## CrCo5Pt6 [Immm]
DFT-r2SCAN results
local magnetic moment on Cr: -3.01 μ_B

## orthorhombic GaPtCe [Pnma, #62]
DFT-r2SCAN results
local magnetic moment on Ce: 0.90 μ_B